Q: What does r²SCAN ΔSCF give for an O atom (neighbours Ga at 1.81 Å (which has 4 O), Zn at 1.89 Å (3 O), Zn at 1.97 Å (4 O); 2.97 Å from the defect) at an O vacancy holding one H (charge +1; as H on metal; the missing O was bonded to 2 Ga and 2 Zn; nearest metals Zn at 1.6 Å, Zn at 2.2 Å, Ga at 2.3 Å, Ga at 2.6 Å and Ga at 3.5 Å) in amorphous InGaZnO₄ quenched at 3 K/ps (remark: not checked against measurements; a learned potential made the glass; without the cell's charged background, about 0.2 eV higher per unit of positive charge)?
A: The ΔE_B(O 1s) with respect to the pristine-film O average is -0.54 eV.